Simulation summary

Formula, Space group, Functional, Result
monoclinic BaW2O6, No. 12, r2SCAN+U and HSE06, strongest infrared line 379 cm-1; strongest infrared line's intensity 2243 km/mol; total infrared intensity 8379 km/mol; highest polar longitudinal frequency 766 cm-1
orthorhombic CaV4O10, No. 25, r2SCAN+U and HSE06, static dielectric constant 12